According to rev-vdW-DF2, Ta(N(CH3)2)N adsorbed on N-terminated ε-TaN(10-11) has a minimum adsorbate–surface Ta–N distance of 2.00 Å, a shortest adsorbate-surface Ta-Ta bond length of 2.86 Å, a minimum adsorbate–surface N–Ta distance of 2.10 Å, a max. Ta-N bond length (adsorbate) of 2.00 Å and a r(C–N) within the adsorbate of 1.46 Å.